r²SCAN run on HfPo (space group P63/mmc), (11-20) surface, 5.6 Å film finished: mean distance to the nearest neighbour = 2.912 Å, distance between the film's outermost nuclei = 4.424 Å, shortest distance between two atoms = 2.838 Å
r2SCAN+D3(BJ) run on TiHf2TaSe8 (space group P2/m, monoclinic) finished: volume = 23.6 Å³/atom